Computed values

Compound; Space group; System; Functional; Remark; Result
zirconium germanate; #14; -; r2SCAN; -; "cell length a 5.520 Å; cell length b 4.664 Å; lattice parameter c 5.499 Å; density ρ 5.725 g cm⁻³; nearest-neighbor distance averaged over all atoms 1.921 Å; lattice parameter β (conventional cell) 111.0 degrees"
chromyl fluoride; #14; niobium at the chromium position (Nb_{Cr}), 1/8 substitution; r²SCAN+rVV10; doubtful: this method may have relaxed the cell to another structure than the given one; "cell length a 7.681 Å; cell length b 4.296 Å; lattice parameter c 8.382 Å; average of the 4 shortest interatomic distances from the doping site 1.842 Å; volume change per atom 0.662 %"
LaGa6Al; P4/mmm; -; r2SCAN; -; "cell length a 4.667 Å; lattice parameter c 7.331 Å"
LaScZn4; #216; zirconium at the scandium position (Zr_{Sc}), 1/4 substitution; PBEsol; -; "cell length a 7.579 Å; average of the 16 shortest interatomic distances from the doping site 3.169 Å; volume change per atom -0.256 %"
Cs3MoO3F3; #146; niobium at the molybdenum position (Nb_{Mo}), 1/4 substitution; HSE06; -; "cell length a 6.807 Å; lattice parameter c 16.55 Å; average of the 3 shortest interatomic distances from the doping site 1.851 Å; volume change per atom 0.661 %"
ScAsTe; P4/nmm; Si substituting for As, 1 in 8; r2SCAN; -; "cell length a 3.891 Å; lattice parameter c 8.808 Å; average of the 8 shortest interatomic distances from the doping site 2.801 Å; volume change per atom -0.647 %"
Sn2SbSe4; #43; -; r2SCAN; -; "cell length a 13.95 Å; cell length b 13.97 Å; lattice parameter c 8.221 Å; density ρ 5.595 g cm⁻³; nearest-neighbor distance averaged over all atoms 2.776 Å; average distance from Se to its 4 nearest neighbors 2.899 Å"
Ca4PdN2; #63; -; r2SCAN; -; "cell length a 3.682 Å; cell length b 12.07 Å; lattice parameter c 12.29 Å"
Y5Sb3; P63/mcm; In substituting for Sb, 1 in 12; r2SCAN; -; "cell length a 8.974 Å; lattice parameter c 6.383 Å; average of the 11 shortest interatomic distances from the doping site 3.317 Å; volume change per atom 0.565 %"
GaAl3P2Sb2; #8; -; HSE06; -; "cell length a 13.58 Å; cell length b 4.110 Å; lattice parameter c 7.126 Å; density ρ 3.867 g cm⁻³; nearest-neighbor distance averaged over all atoms 2.446 Å; lattice parameter β (conventional cell) 100.0 degrees"
uranyl difluoride; #166; sulfur at the oxygen position (S_{O}), 1/14 substitution; rVV10; -; "cell length a 4.250 Å; lattice parameter c 15.73 Å; mean nearest-neighbor distance d_NN of the dopant site 2.285 Å; volume change per atom 5.367 %"
Ga8As3Sb5; P1; Sn substituting for Sb (site 5 of 5), 1 in 10; r2SCAN; -; "cell length a 4.205 Å; cell length b 7.283 Å; lattice parameter c 14.05 Å; average of the 4 shortest interatomic distances from the doping site 2.597 Å; volume change per atom -0.152 %"